Simulation summary

With rev-vdW-DF2, we obtain for SiCl2CH2CHCH2 adsorbed on the Co/Si-terminated CoSi2(110) surface a minimum bond length from adsorbed-species carbon to surface silicon of 1.91 Å, a minimum bond length from adsorbed-species silicon to surface cobalt of 2.23 Å, a r(C–C) within the adsorbate of 1.53 Å, a d_C–Si of the adsorbed species of 1.90 Å and a max. Si-Cl bond length (adsorbate) of 2.21 Å. Calculations on V_O + 2 H near the a-HfO2/a-InGa3Zn2O8 interface (1.4 Å into the a-InGa3Zn2O8 from interface 1) with DFT-r2SCAN (remark: one site in one model; includes a wider rearrangement of the stack; not checked against measurements) yield a total detachment energy of 2 H to free atoms at unchanged charge state +1 of 4.51 eV. Calculations on the model's 34 Al atoms bonded to five O in the amorphous Al2O3 in a stack of metal-insulator-metal stack (amorphous Al2O3, W(110) electrodes, O excess of 6.2 atoms/nm²) with PBEsol on r2SCAN geometries (remark: atoms' shifts narrowly missed their lab check; one small model of the interface; the stack has a lower, rebuilt form; the shift's zero is unsure by a few tenths of an eV; the frozen core made Al's shifts 12% off in test molecules) yield a mean Al 2p initial-state CLS with respect to the average line position 3–5.5 Å from the metal in a-Al2O3 of 0.07 eV, a minimum Al 2p initial-state CLS with respect to the average line position 3–5.5 Å from the metal in a-Al2O3 of -0.40 eV and a maximum initial-state contribution to the Al 2p binding-energy shift, measured from the mean line 3 to 5.5 Å into the amorphous Al2O3 from the metal of 0.92 eV. With RPBE-D3//r2SCAN+rVV10, we obtain for SF6 adsorbed on α-cristobalite SiO2(101) with 4.9 Si-CH3 per nm² (coverage 0.61 per nm², intact) (remark: not checked against measurements) an E_ads (negative for stable adsorption) of -0.19 eV. Calculations on AlMe3 adsorbed on AlN(10-10), with one NH2 on each top Al and one H on each top N (coverage 1.08 per nm², intact) with r2SCAN+rVV10 yield a net charge of the adsorbed species by Bader partitioning of 0.01 e and a vacuum level shift upon adsorption of 1.16 eV. Calculations on one Fe atom on a free-standing 1H-MoSe2 monolayer with a top-bottom Se vacancy pair at the closest possible separation with r2SCAN+rVV10 (remark: not checked against measurements; assumes that the spin changes freely; leaving the opening costs more) yield an energy barrier for passing through the monolayer from the landing site of 1.61 eV. Calculations on the reaction Ru(EtCp)2 → C14H17Ru* + H* (by C-H scission, on the surface's metal atoms; Ru(EtCp)2 = bis(ethylcyclopentadienyl)ruthenium) at a full inhibitor layer of N,N-dimethylaniline (bound by PhNMe2 → C8H10N* + ½ H2; 2.2 per nm²) on pristine TiN(100) (simulation cell cross-section 1.78 nm²) with rev-vdW-DF2//r2SCAN+rVV10 (remark: not checked against measurements; a higher saddle may lie on the way; its electronic state is in doubt) yield an energy barrier with respect to the adsorbed state of 3.29 eV. Calculations on the second transition state in the aqueous cleavage of the Si-F bond of Si(OSiH3)3-F (a cluster model of fluorinated SiO2) by water (helped by F⁻) (3 further explicit waters, etchant at 1 mol/L, associative path; at this point: 2 H transfers) with ωB97M-V/SMD//B3LYP-D4 yield a Wiberg bond order (WBO) of the silicon–fluorine bond to the leaving group of 0.44, an intrinsic atomic orbital partial charge on the central silicon atom of 1.89 e and a q_IAO(leaving F) of -0.62 e.